{"compound": "clean ruthenium (10-10) surface", "system": "MoO2Cl2 adsorbed on a full inhibitor layer of aniline (bound by aniline → C6H6N* + ½ H2; 3.3 per nm²), less one molecule per cell,, slab cell with a surface area of 0.92 nm²", "method": "optB88-vdW//r2SCAN+rVV10", "remark": "not checked against measurements; its electronic state is in doubt; r2SCAN+rVV10's magnetism here may be an artefact", "molecular adsorption energy (negative if bound) [eV]": -2.19}